Crystal	Space group	Method	Remark	Result	expt.
intermetallic Hf$_2$GaAl$_3$	R$\bar{3}$m	r²SCAN	metallic, and in good metals electrons carry most of the heat	electronic contribution to the thermal conductivity (WF law, PBEsol, 300 K) 24 W m⁻¹ K⁻¹; K/G 1.25; longitudinal elastic wave velocity (v$_l$) 5.64 km/s; S-wave velocity V$_S$ 3.51 km/s; average elastic wave velocity v$_m$ 3.87 km/s; Debye temp. 449 K; minimal lattice thermal conductivity (k$_{min}$) 1.1 W m⁻¹ K⁻¹	-
magnesium copper gallium germanide (Mg$_3$CuGa$_3$Ge$_2$)	P$\bar{6}$2m	r²SCAN	metallic, and in good metals electrons carry most of the heat	electronic thermal conductivity from the Wiedemann–Franz law at room temperature 41 W m⁻¹ K⁻¹; K/G 2.13; longitudinal elastic wave velocity (v$_l$) 4.74 km/s; S-wave velocity V$_S$ 2.54 km/s; average elastic wave velocity v$_m$ 2.84 km/s; Debye temp. 326 K; minimal lattice thermal conductivity (k$_{min}$) 0.81 W m⁻¹ K⁻¹	-
intermetallic MgCu$_5$	P$\bar{6}$2m	r²SCAN	metallic, and in good metals electrons carry most of the heat	electronic thermal conductivity from the Wiedemann–Franz law at room temperature 190 W m⁻¹ K⁻¹; K/G 2.71; longitudinal elastic wave velocity (v$_l$) 4.76 km/s; S-wave velocity V$_S$ 2.37 km/s; average elastic wave velocity v$_m$ 2.65 km/s; Debye temp. 341 K; minimal lattice thermal conductivity (k$_{min}$) 0.98 W m⁻¹ K⁻¹	-
zirconium niobium carbide (Zr$_5$NbC$_6$)	C2/m	r²SCAN	metallic, and in good metals electrons carry most of the heat	electronic thermal conductivity from the Wiedemann–Franz law at room temperature 36 W m⁻¹ K⁻¹; K/G 1.32; longitudinal elastic wave velocity (v$_l$) 8.53 km/s; S-wave velocity V$_S$ 5.24 km/s; average elastic wave velocity v$_m$ 5.78 km/s; Debye temp. 737 K; minimal lattice thermal conductivity (k$_{min}$) 1.9 W m⁻¹ K⁻¹	-
intermetallic CaNiRuGa$_2$	I$\bar{4}$m2	r²SCAN	metallic, and in good metals electrons carry most of the heat	electronic thermal conductivity from the Wiedemann–Franz law at room temperature 17 W m⁻¹ K⁻¹; K/G 2.24; longitudinal elastic wave velocity (v$_l$) 4.76 km/s; S-wave velocity V$_S$ 2.52 km/s; average elastic wave velocity v$_m$ 2.82 km/s; Debye temp. 323 K; minimal lattice thermal conductivity (k$_{min}$) 0.81 W m⁻¹ K⁻¹	-
intermetallic Cu$_2$ZrSn	P6$_3$/mmc	r²SCAN	metallic, and in good metals electrons carry most of the heat	electronic thermal conductivity from the Wiedemann–Franz law at room temperature 28 W m⁻¹ K⁻¹; K/G 2.32; longitudinal elastic wave velocity (v$_l$) 4.92 km/s; S-wave velocity V$_S$ 2.57 km/s; average elastic wave velocity v$_m$ 2.88 km/s; Debye temp. 334 K; minimal lattice thermal conductivity (k$_{min}$) 0.85 W m⁻¹ K⁻¹	-
hafnium zirconium nitride (Hf$_4$Zr$_3$N$_8$)	C2/m	r²SCAN	metallic, and in good metals electrons carry most of the heat	electronic thermal conductivity from the Wiedemann–Franz law at room temperature 38 W m⁻¹ K⁻¹; K/G 1.41; longitudinal elastic wave velocity (v$_l$) 6.93 km/s; S-wave velocity V$_S$ 4.19 km/s; average elastic wave velocity v$_m$ 4.63 km/s; Debye temp. 595 K; minimal lattice thermal conductivity (k$_{min}$) 1.6 W m⁻¹ K⁻¹	-
Er5Si3	P63/mcm	r²SCAN	metallic, and in good metals electrons carry most of the heat	electronic thermal conductivity from the Wiedemann–Franz law at room temperature 6.7 W m⁻¹ K⁻¹; K/G 1.31; longitudinal elastic wave velocity (v$_l$) 4.47 km/s; S-wave velocity V$_S$ 2.75 km/s; average elastic wave velocity v$_m$ 3.03 km/s; Debye temp. 315 K; minimal lattice thermal conductivity (k$_{min}$) 0.68 W m⁻¹ K⁻¹	-
MoNi3	Pmmn	r²SCAN	metallic, and in good metals electrons carry most of the heat	electronic thermal conductivity from the Wiedemann–Franz law at room temperature 34 W m⁻¹ K⁻¹; K/G 2.62; longitudinal elastic wave velocity (v$_l$) 6.28 km/s; S-wave velocity V$_S$ 3.16 km/s; average elastic wave velocity v$_m$ 3.54 km/s; Debye temp. 467 K; minimal lattice thermal conductivity (k$_{min}$) 1.4 W m⁻¹ K⁻¹	-
hexagonal tungsten carbide	P$\bar{6}$m2	r²SCAN	metallic, and in good metals electrons carry most of the heat	electronic thermal conductivity from the Wiedemann–Franz law at room temperature 57 W m⁻¹ K⁻¹; K/G 1.36; longitudinal elastic wave velocity (v$_l$) 7.16 km/s; S-wave velocity V$_S$ 4.36 km/s; average elastic wave velocity v$_m$ 4.82 km/s; Debye temp. 657 K; minimal lattice thermal conductivity (k$_{min}$) 1.9 W m⁻¹ K⁻¹	longitudinal speed of sound 6900 m/s, transverse speed of sound 3980 m/s, Debye temperature 621 K (calorimetric, per gram-atom of alloy, low-temperature heat capacity)
Pd3ZnIn2	P4/mmm	r²SCAN	metallic, and in good metals electrons carry most of the heat	electronic thermal conductivity from the Wiedemann–Franz law at room temperature 69 W m⁻¹ K⁻¹; K/G 3.94; longitudinal elastic wave velocity (v$_l$) 4.26 km/s; S-wave velocity V$_S$ 1.86 km/s; average elastic wave velocity v$_m$ 2.10 km/s; Debye temp. 246 K; minimal lattice thermal conductivity (k$_{min}$) 0.69 W m⁻¹ K⁻¹	-
InTi$_4$C$_2$As	P$\bar{6}$m2	r²SCAN	metallic, and in good metals electrons carry most of the heat	electronic thermal conductivity from the Wiedemann–Franz law at room temperature 29 W m⁻¹ K⁻¹; K/G 1.60; longitudinal elastic wave velocity (v$_l$) 6.84 km/s; S-wave velocity V$_S$ 3.99 km/s; average elastic wave velocity v$_m$ 4.43 km/s; Debye temp. 545 K; minimal lattice thermal conductivity (k$_{min}$) 1.4 W m⁻¹ K⁻¹	-